Computed values

Task: estimate the HSE06 result for a vacancy on the Ca sublattice (VCa) in cubic CaF2 (overall spin moment 1 μB when the defect charge is +1, 0 μB when it is 0) (remark: one vibration describes it poorly; from an extrapolated curve; such values missed their lab check).
Answer: Huang–Rhys factor in charge state +1, starting from the geometry of charge state 0 37

Q: What does DD-r2SCAN give for the Ca–vacancy complex (CaHf–VO) in m-HfO2 (O site, CN = 3 (Hf), d_avg = 2.08 Å, M = 1 μB (q = -1), 0 μB (q = -2), metastable at q = -2) (remark: the host also self-traps holes; such values missed their lab check)?
A: The emission FWHM at 0 K for hole capture in charge state -2 is 0.49 eV.

Q: What does r2SCAN give for an O atom (bonded to 3 In; 2.95 Å from the defect) at an O vacancy holding one H (charge +1; as H on metal; the missing O was bonded to 2 In and 1 Ga; nearest metals Ga at 1.9 Å, In at 2.1 Å, In at 2.7 Å, In at 3.3 Å and In at 3.5 Å) in non-crystalline In-Ga oxide of metal composition In:Ga = 2:1 (remark: not checked against measurements; a learned potential made the glass; without the cell's charged background, about 0.2 eV higher per unit of positive charge; with the core hole its sign may differ)?
A: The O 1s XPS binding energy shift (initial-state approximation) referenced to the mean of all O sites in the defect-free film is 0.11 eV and the O 1s BE shift (initial state only, same atom, defective minus pristine) is 0.20 eV.

Task: estimate the r2SCAN result for Li on Ga's site next to Mg on Ga's site in wurtzite GaN (space group P63mc) (net spin 2 μB at charge -1 and 1 μB at charge -2) (remark: the pair isn't bound at some charges; such values missed their lab check).
Answer: luminescence band width at 0 K for capture of an electron by the defect with charge -1 0.32 eV and emission FWHM at 0 K for hole capture in charge state -2 0.28 eV

Task: estimate the r2SCAN molecular dynamics result for one impact of a neutral 50 eV Ar atom on clean MgO(100) surface (normal-incidence trajectory aimed 0.1 Å off the highest atom (O), 0.09 Å from O at the top and 0.10 Å from Mg at depth 2.1 Å below the top, slab at 0 K, depths from the highest host atom, positive downward) (remark: one trajectory, not a mean).
Answer: E_kin of the slab at 362.2 fs 12.11 eV

Q: What does HSE06//r2SCAN+rVV10 give for amorphous Al2O3 with 0.9 HBr nm⁻² adsorbed on the clean surface (1.11 nm² surface cell) (remark: a rebuilt layer, which a real surface needn't reach; one patch of a glass that a learned potential made)?
A: The shift of the vacuum level from the unmodified surface, relative to the potential deep in the slab is 0.32 eV.

Task: estimate the r2SCAN result for the Al–S complex (AlSi–SSi) in diamond cubic Si (overall spin moment 0 μB when the defect charge is +1, 1 μB when it is 0) (remark: such energies were too low in their lab check).
Answer: E_em for electron capture at q = +1 (vertical, if radiative) 0.15 eV, vertical optical ionization energy, electron to the conduction band, initial charge state 0 0.36 eV, vertical emission energy for recombination of a valence band hole with the defect in charge state 0 0.41 eV and vertical photoionization energy for hole emission from charge state +1 0.62 eV

Task: estimate the harmonic transition-state theory on optB88-vdW//rev-vdW-DF2 result for the reaction MoCp2Cl2* + Si* → MoCp2Cl* + SiCl* on Mo(110) precovered with 11.4 Si per nm² (surface cell area 1.75 nm²) (remark: the same calculation in rev-vdW-DF2 missed its lab check on clean surfaces' barriers; the surface itself rearranges; may be too fast, as any rise to the separated fragments isn't counted).
Answer: log10 of the forward rate constant in s⁻¹ at 200 °C, per site at unit coverages 6.2, log10 of the forward rate constant in s⁻¹ at 300 °C, per site at unit coverages 7.6 and log10 of the forward rate constant in s⁻¹ at 400 °C, per site at unit coverages 8.5

Task: estimate the harmonic transition-state theory on optB88-vdW//rev-vdW-DF2 result for the reaction Rh(MeCp)(chd)* → Rh(cyclo[CH2CHCHCHCHCH])(MeCp)* + H* on Rh(211) precovered with 1.7 (MeCp) per nm² (1.78 nm² cell, chd: 1,3-cyclohexadiene) (remark: the same calculation in rev-vdW-DF2 missed its lab check on clean surfaces' barriers; an adsorbed state may be short-lived; the layer has a lower arrangement that the search missed; the barrier may be too high, as the path starts above the reactants' lowest state; the saddle has no imaginary mode on a rigid slab; DFT didn't follow the whole path; may be too fast, as any rise to the separated fragments isn't counted).
Answer: decadic logarithm of the forward rate coefficient in s⁻¹ at 200 °C -0.7, decadic logarithm of the forward rate coefficient in s⁻¹ at 300 °C 1.5 and decadic logarithm of the forward rate coefficient in s⁻¹ at 400 °C 3.0

Q: What does LAK on r2SCAN geometries give for an In atom (neighbours O at 2.10, 2.10, 2.22, 2.23, 2.23 and 2.24 Å; nearest metal Ga at 3.02 Å; 5.2 Å from the defect) at an O vacancy holding one H (charge 0; as H on metal; the missing O was bonded to 1 In, 1 Ga and 1 Zn; nearest metals In at 2.1 Å, Zn at 2.1 Å, Ga at 3.0 Å, Ga at 3.5 Å and Zn at 3.7 Å) in InGaZnO4 (amorphous, low density, 4.75 g/cm³) (remark: a learned potential made the glass; this form is never the stable one in HSE06)?
A: The s contribution to the local spin moment in the PAW sphere is 0.002 electrons, the n_p↑ − n_p↓ within the atomic PAW sphere is 0.002 electrons and the d-projected spin population within the atomic PAW sphere is 0.001 electrons.

Task: estimate the HSE06-D3(BJ)//r2SCAN+rVV10 result for the reaction Y* + pyridine(g) → Y(py)* (py = pyridine) at a top Y atom (originally bonded to 3 O and 3 F) on fluorinated bixbyite Y2O3(111) with 3.1 F/nm² (1.94 nm² surface cell) (remark: not checked against measurements; a state may be metastable).
Answer: reaction energy ΔE for taking up the ligand -0.76 eV

Task: estimate the HSE06 result for a Zn atom (bonded to 5 O at 2.02 to 2.29 Å; 2.4 Å from the defect's centre; 0.6 Å into the amorphous In3GaZn2O8 from the interface) at an O vacancy with added H (charge +3; 1.1 Å into the amorphous In3GaZn2O8 from the interface) in a stack of amorphous HfO2 film on amorphous In3GaZn2O8 (remark: one small model of the interface; includes a wider rearrangement of the stack; atoms move off their sites; the passivant doesn't stay bonded at the defect).
Answer: ground-state IAO charge of Zn 1.49 e

Task: estimate the r2SCAN-D4//ωB97X-D3(BJ) result for the gas-phase dissociative ionization e⁻ + Ru(acac)2(cod) → Ru(acac)2⁺ + cod + 2 e⁻ (acac: acetylacetonato, cod: 1,5-cyclooctadiene) (remark: not checked against measurements; an electronic state is unsure).
Answer: thermochemical threshold at 0 K 8.57 eV

Task: estimate the HSE06 result for Ti on Si's site near the interface of SiO2 on Si3N4 (1.1 Å into the amorphous SiO2 from interface 2, at a site bonded to 1 N + 3 O) (remark: one site in one model).
Answer: net spin magnetic moment in charge state 0 0.00 Bohr magnetons, nearest-neighbor distance of the Ti atom, to O, charge state 0 1.758 Å and IAO-based partial atomic charge on Ti at total charge 0 1.54 e

Task: estimate the rev-vdW-DF2 result for the band of the O-H stretch of weakly hydrogen-bonded OH bonded to Si (the higher in wavenumber of 2 such; 3 modes per cell) at the reacting site before the step O-H* + HfCl4 → O-HfCl3* + HCl on SiO2(101) (α-cristobalite, 4.9 single silanols/nm²) (cell area 1.6 nm²) (remark: not checked against measurements).
Answer: infrared intensity I_⊥ (per cell, field perpendicular to the surface plane) 8.3 km/mol

Task: estimate the HSE06 result for a Co interstitial defect (Co_{i}) in zinc-blende SiGe (space group F-43m, no. 216) (an ordered alloy, charge +1, spin 1, about Td symmetry, nucleus: Ge with 4 Si at 2.40 to 2.44 Å and 1 Co at 2.81 Å, 2.81 Å from the atom with the most spin, mean of 6 alike).
Answer: Voronoi spin population of the atom -0.007 electrons, atomic s spin population ρ_s (PAW sphere) 0.002 electrons, N_p↑ − N_p↓ in the atom's PAW sphere -0.007 electrons and d-orbital spin population in the atom's PAW sphere 0.002 electrons

Task: estimate the r2SCAN+rVV10 result for a Br atom (bonded to H, and to Zr of the surface) of intact adsorbed HBr on hydroxylated monoclinic ZrO2(-111) surface (4.5 bridging OH/nm²) (0.75 nm⁻² coverage) (remark: at best metastable, as a reacted form is lower).
Answer: d(Br–H) 1.42 Å, d(Br–Zr_surf) 3.11 Å and vertical offset Δz from the highest non-H atom of the pre-adsorption surface 1.4 Å

Q: What does optB88-vdW//rev-vdW-DF2 give for CHNH(a) → CH(a) + NH(a) at the Al-terminated NiAl(100) surface (remark: not checked against measurements)?
A: The ΔE of reaction with adsorbates at infinite separation is -0.24 eV.

Task: estimate the optB86b-vdW on r2SCAN geometries result for a Ge interstitial defect (Ge_{i}) in TiB2 (space group P6/mmm, no. 191) (remark: not checked against measurements; may not be converged with the cell's size; it pushes an atom of B off its site).
Answer: E_sol(Ge) vs. bulk Ge 9.50 eV

Q: What does rev-vdW-DF2 give for the reaction MoO2Cl2* + SiCl3* → MoO2Cl* + SiCl4* on Si-terminated Mo5Si3(110) (remark: this method puts whole depositions too far uphill)?
A: The ΔE of reaction with adsorbates at infinite separation is 0.83 eV.

Q: What does r2SCAN give for a Ga atom (bonded to 5 O; 2.38 Å from the defect) at interstitial H (charge +1; as a hydroxyl; nearest metals Ga at 2.4 Å, Zn at 2.6 Å, Zn at 2.6 Å, Ga at 2.8 Å and Zn at 3.1 Å) in amorphous 1:3:6 indium-gallium-zinc oxide (remark: not checked against measurements; a learned potential made the glass; without the cell's charged background, about 0.2 eV higher per unit of positive charge; with the core hole its sign may differ)?
A: The Ga 1s XPS binding energy shift (initial-state approximation) referenced to the mean of all Ga sites in the defect-free film is 0.30 eV and the Ga 1s BE shift (initial state only, same atom, defective minus pristine) is 0.16 eV.

Task: estimate the DD-PBE0 on HSE06 geometries result for a substitutional Be dopant (BeC) in cubic diamond (C) (charge +1, spin 3/2, about Td symmetry, nucleus: Be with 4 C at 1.69 to 1.70 Å, part of the defect and with the most spin).
Answer: ⁹Be Fermi contact parameter 2.28 MHz, ⁹Be anisotropic hyperfine parameter b (A∥ = a + 2b) 0.00 MHz, quadrupole interaction constant eQV_zz/h for ⁹Be 0.00 MHz and Voronoi spin population of the atom 0.311 electrons

Q: What does HSE06+rVV10 on r2SCAN+rVV10 geometries give for one Sc atom on free-standing monolayer 1T-TiS2 with two S vacancies, one in each face and as close as they can be (remark: the same calculation in r2SCAN+rVV10 missed its lab check; the empty opening is metastable; at its deepest site the atom has taken the place of one Ti, which it pushed off)?
A: The binding energy at the most stable site, relative to the free atom (positive = bound) is 5.46 eV and the energy at the most stable site relative to an adatom on the pristine sheet is 0.02 eV.

Task: estimate the transition-state theory on r2SCAN+rVV10 result for a single Rh adatom at an A step (with a square microfacet) of Re(0001) (remark: this method missed its lab check on barriers).
Answer: k_hop,down per path (T = 25 °C) 0.0037 s⁻¹, k_hop,down per path (T = 100 °C) 3.8 s⁻¹, k_hop,down per path (T = 250 °C) 10000 s⁻¹ and k_hop,down per path (T = 400 °C) 820000 s⁻¹

Task: estimate the DD-PBE0 on HSE06 geometries result for the N–Zn complex (NO–ZnIn) in bixbyite In2O3 (space group Ia-3, no. 206) (charge +1, spin 1/2, on the In site with 6 O at a mean 2.19 Å, about C1 symmetry, nucleus: N with 1 O at 1.37 Å and 2 In at 2.27 to 2.29 Å, part of the defect and with the most spin).
Answer: isotropic hyperfine parameter A_iso of ¹⁴N 29.6 MHz, ¹⁴N anisotropic hyperfine constant b (A∥ = a + 2b) 34.3 MHz, ¹⁴N quadrupole coupling constant e²qQ/h -5.75 MHz and Voronoi spin population of the atom 0.665 electrons

Q: What does PBEsol ΔSCF on r2SCAN+rVV10 geometries give for a surface O atom (bonded to O and 3 La; 1.4 Å below the adsorbate-free surface's top heavy atom) beside reacted SF6 (split into F4S (on La) and 2 × F (on La)) on bare hexagonal La2O3(0001) (coverage 0.83 per nm²) (remark: its lab check passed, but had no case like this; other products may be lower; a little less sure, as it converged slowly)?
A: The O 1s binding energy (referenced to the vacuum level of the adsorbate-free surface, calibrated to one measured line) is 536.38 eV.

Task: estimate the DD-PBE0 on HSE06 geometries result for the P–Si complex (PSi–SiHf) in zircon-type HfSiO4 (charge 0, spin 1/2, about C1 symmetry, nucleus: O with 1 Si at 1.62 Å and 1 Hf at 2.18 Å, 2.3 Å from the atom with the most spin).
Answer: isotropic ¹⁷O hyperfine constant A_iso -114 MHz, ¹⁷O anisotropic hfi parameter (A∥ − a)/2 -9.18 MHz, ¹⁷O quadrupole coupling constant 3.35 MHz and Voronoi spin population of the atom 0.072 electrons

Task: estimate the rev-vdW-DF2//r2SCAN+rVV10 result for the reaction 1/2 O2(g) → O(surface) on H-terminated Ge(111) (one H per top Ge) with 14.4 O per nm² adsorbed (1.25 nm² surface cell) (remark: r2SCAN+rVV10 missed its lab check on metals; a rebuilt layer, which a real surface needn't reach).
Answer: avg. reaction energy, zero to current coverage -2.45 eV and avg. reaction energy, initial coverage 7.2 nm⁻², final coverage as stated -2.37 eV

Q: What does TASK on r2SCAN+rVV10 geometries give for a shorted capacitor of polar (Pca21) HfO2 (001) between Ti-ended TiN(111) electrodes (8 cation planes thick, rock-salt TiN strained to fit the film, abrupt single-domain model, polarization counted from cubic fluorite, with 1/2 O removed and 1/2 F added for each outermost cation at its top interface, polarized away from the top interface) (remark: not checked against measurements)?
A: The electric field across the film thickness (negative when opposing the polarisation) is -0.3 MV/cm.

Task: estimate the r2SCAN result for cleavage along a (111) plane decorated with B interstitials in Al (space group Fm-3m, no. 225) (B coverage 3.63 atoms nm⁻² or 1 per 4 primitive 1×1 cells, no net cell charge, cleavage through a 2.30 Å interlayer gap).
Answer: energy per unit area to pull the two half-crystals rigidly apart by 2.2 Å 2.102 J m⁻² and rigid separation energy in the large-separation limit 2.400 J m⁻²

Task: estimate the RPBE//rev-vdW-DF2 result for the surface dissociation step CH3NCH2* + * → CH3NCH* + H* on Al/Ru-terminated RuAl(110) (remark: not checked against measurements).
Answer: ΔE of reaction with adsorbates at infinite separation -0.56 eV

Task: estimate the rev-vdW-DF2 result for an ordered monolayer of the sulfonic acid C6H6O3S (R-SO3H → RSO3* + ½ H2, R = phenyl) on bare Ni(111) surface (grafting density 3.85 molecules/nm², 2 per simulation cell) (remark: not checked against measurements; uncertain by about 0.2 μB).
Answer: change in the ferromagnetic slab's spin magnetic moment on monolayer formation 0.2 μB per molecule